DFT results

[r²SCAN with HSE06 band edges] Cu2CdGeSe4 (Pmn21), Ge vacancy, in the growth that favours it most (remark: further charges may be stable): formation energy with Fermi level at valence band top (charge +2) = 2.57 eV, formation energy with Fermi level at valence band top (charge 0) = 3.27 eV, formation energy with Fermi level at valence band top (charge -1) = 3.63 eV, formation energy with Fermi level at valence band top (charge -2) = 4.10 eV, formation energy with Fermi level at valence band top (charge -3) = 5.31 eV
[r²SCAN with HSE06 band edges] layered NbLiO₂, chlorine incorporated on the oxygen sublattice (ClO), in the growth that favours it most: formation energy with Fermi level at valence band top (charge +1) = 2.35 eV, formation energy with Fermi level at valence band top (charge 0) = 3.87 eV, formation energy with Fermi level at valence band top (charge -1) = 5.79 eV, formation energy with Fermi level at valence band top (charge -2) = 8.20 eV
[r²SCAN+rVV10 with HSE06 band edges] GeS (P2₁/m, no. 11), lithium incorporated on the germanium sublattice (LiGe), in the growth that favours it most (remark: The perfect crystal gains by a distortion that a defect or a carrier set off in another calculation, so it is probably unstable at 0 K, and these numbers are for the undistorted form): formation energy with Fermi level at valence band top (charge +1) = 1.26 eV, formation energy with Fermi level at valence band top (charge 0) = 0.63 eV, formation energy with Fermi level at valence band top (charge -1) = 0.64 eV
[r²SCAN with HSE06 band edges] TiLa₂O₅ (Pnma, no. 62), titanium self-interstitial (Tiᵢ), in the growth that favours it most (remark: further charges may be stable): formation energy with Fermi level at valence band top (charge +4) = -11.89 eV, formation energy with Fermi level at valence band top (charge +3) = -8.89 eV, formation energy with Fermi level at valence band top (charge +2) = -5.66 eV, formation energy with Fermi level at valence band top (charge +1) = -1.68 eV